DFT results

Within r²SCAN+rVV10, the band of the antisymmetric C-H stretch of CH2 bonded to C and Si (one mode per cell) at the reacting site after the step N-H* + Si(nPr)(OMe)3 → N-Si(nPr)(OMe)2* + MeOH on (0001) surface of β-Si$_3$N$_4$ bearing 6.0 NH$_2$ and 6.0 NH per square nanometer (simulation cell of 1.5 nm²) (remark: not checked against measurements; the product may have lower forms) is found to have an infrared intensity (per cell, field normal to the surface) of 6.4 km/mol.
The band of the O-H stretch of OH bonded to Si (one mode per cell) at the reacting site after the step O-HfCl3* + H2O2 → O-HfCl2(OOH)* + HCl (earlier: HfCl4 binds at O-H and loses Cl as HCl) on α-cristobalite SiO$_2$(101) surface with 4.9 single silanol groups per nm² (simulation cell of 1.6 nm²) was studied in DFT-PBEsol (remark: not checked against measurements; the product may have lower forms; rough, from few k-points), where its infrared intensity (per cell, summed over both in-plane directions) equals 420 km/mol.